First-principles data

Calculations on GaMe3 adsorbed on hydroxylated anatase TiO2(001), with 4.7 terminal OH per nm² (undissociated, 0.78 molecules/nm²) with RPBE-D3//r2SCAN+rVV10 (remark: not checked against measurements; the real surface's reconstruction is left out) yield an adsorption energy, defined as E(adsorbate/surface) − E(surface) − E(free adsorbate) of -0.77 eV.
Calculations on an F atom (bonded to 3 W of the surface; one of 2 alike) of reacted ClF3 (split into Cl (on W) and 3 × F (on W)) on bare W(110) surface (adsorbed at an areal density of 0.88/nm²) with RPBE ΔSCF on r2SCAN+rVV10 geometries (remark: not checked against measurements; other products may be lower) yield a F 1s CLS w.r.t. site-averaged Cl-bound F in ClF3(g) (adsorbate-free surface WF added) of -3.55 eV.